Simulation summary

Ru2Pt2PdMn2Ni (C2/m)
functional: r²SCAN
remark: doubtful
density: 13.01 g/cm³
mean distance to the nearest neighbour: 2.678 Å
lattice constant a: 7.520 Å
lattice constant b: 7.692 Å
lattice constant c: 5.357 Å
β of the conventional cell: 134.4 °

TaSi2 (Cmcm, orthorhombic)
functional: r²SCAN
density: 8.796 g/cm³
mean distance to the nearest neighbour: 2.514 Å
lattice constant a: 3.536 Å
lattice constant b: 14.23 Å
lattice constant c: 3.558 Å
mean distance from the Ta site to its 10 nearest neighbours: 2.707 Å
observed: TaSi2 (C40, P6222): density = 9140 kg/m³

IrNiAg3Ru2 (Cm, monoclinic)
functional: r²SCAN
density: 12.28 g/cm³
mean distance to the nearest neighbour: 2.625 Å
lattice constant a: 8.933 Å
lattice constant b: 2.731 Å
lattice constant c: 8.644 Å
β of the conventional cell: 95.23 °

In3AlN3As (P3m1, trigonal)
functional: r²SCAN
density: 6.019 g/cm³
mean distance to the nearest neighbour: 2.131 Å
lattice constant a: 3.566 Å
lattice constant c: 12.24 Å
mean distance from the As site to its 4 nearest neighbours: 2.570 Å

La3AsS (P21/m)
functional: r²SCAN
density: 5.852 g/cm³
mean distance to the nearest neighbour: 2.941 Å
lattice constant a: 8.144 Å
lattice constant b: 4.188 Å
lattice constant c: 8.769 Å
β of the conventional cell: 96.43 °

V4Al (Fmmm, orthorhombic)
functional: r²SCAN
density: 5.618 g/cm³
mean distance to the nearest neighbour: 2.568 Å
lattice constant a: 3.086 Å
lattice constant b: 4.216 Å
lattice constant c: 20.97 Å
mean distance from the V site to its 14 nearest neighbours: 2.773 Å

LiAg2PS4 (I-42m, tetragonal)
functional: GGA-PBEsol
density: 3.860 g/cm³
mean distance to the nearest neighbour: 2.224 Å
lattice constant a: 5.591 Å
lattice constant c: 10.51 Å
mean distance from the Li site to its 8 nearest neighbours: 3.179 Å

Zr2CrAg (P4/mmm, tetragonal)
functional: r²SCAN
density: 7.662 g/cm³
mean distance to the nearest neighbour: 2.828 Å
lattice constant a: 3.230 Å
lattice constant c: 7.111 Å
mean distance from the Cr site to its 8 nearest neighbours: 2.755 Å